* α-PbO2-type tin dioxide (Pbcn): SevenNet-0+D3(BJ) (machine-learned potential) formation energy -1.8 eV/atom [experimental value: SnO2 (tetragonal, P42/mnm): formation enthalpy -580.7 kJ/mol, or -2.006 eV/atom (298 K)]
* Y4SbAsS3 (P-6m2): SevenNet-l3i5 (machine-learned potential) formation energy -1.5 eV/atom
* Zr2TiS3Se3 (R3): PET-OMAD-S+D3(BJ) (machine-learned potential) formation energy -1.4 eV/atom
* Hf2SnS6 (C2/m), sheet, 1 layer: rev-vdW-DF2 formation energy -1.2 eV/atom
* Sn3SiC4 (P3m1): LDA (remark: doubtful: it includes the strain energy of another functional's geometry) formation energy 0.8 eV/atom
* Ge3Si3N8 (R3): PBE+D3(BJ) (remark: doubtful: it includes the strain energy of another functional's geometry) formation energy -0.5 eV/atom
* W14TaMo (I-42m): PBE formation energy 0.1 eV/atom
* lanthanum yttrium oxide (C2/m): MACE-MPA-0+D3(BJ) (machine-learned potential) formation energy -3.7 eV/atom
* W2CoNi (Pmmm): PBEsol formation energy 0.0 eV/atom
* CdZn2SeTe2 (P3m1): PBEsol formation energy -0.4 eV/atom
* Hf4SiGe3O16 (P-43m): MACE-MPA-0+D3(BJ) (machine-learned potential) formation energy -2.7 eV/atom
* MoReS4 (Pmma): PET-OMat-S (machine-learned potential) (remark: doubtful: it includes the strain energy of another functional's geometry) formation energy -0.6 eV/atom
* polar lithium osmate: SevenNet-0 (machine-learned potential) formation energy -1.4 eV/atom
* Ta3NbS8 (C2/m): r2SCAN+rVV10 (remark: doubtful: it includes the strain energy of another functional's geometry) formation energy -1.2 eV/atom
* Hf2ZrTiSe8 (P-3m1): rev-vdW-DF2 formation energy -1.3 eV/atom
* Mo2Pt4NiSi5 (Pm): SevenNet-l3i5 (machine-learned potential) formation energy -0.5 eV/atom